DFT results

At the r2SCAN+U ΔSCF estimate, scaled to measurement level, CsCaThF7 [Amm2] shows an estimated energy of Eu²⁺'s lowest 4f-5d absorption of 3.12 eV. At the r2SCAN+U ΔSCF, scaled to measurement level, BaP2N4 [P-31m] shows an estimated energy of Eu²⁺'s lowest 4f-5d absorption of 3.12 eV.